[hybrid DFT (HSE06)] hexagonal lanthanum oxide (P-3m1), substitutional cobalt impurity at the lanthanum site, charge 0, spin 2, about Cs symmetry, nucleus: La with 7 O at 2.33 to 2.76 Å, 3.34 Å from the atom with the most spin, mean of 2 alike (remark: hardly checked against measurements for such a metal; the isotropic part lacks core polarization): ¹³⁹La Fermi contact hyperfine coupling = 6.39 MHz, lanthanum-139 axial hyperfine parameter b (with A∥ = a + 2b) = 0.94 MHz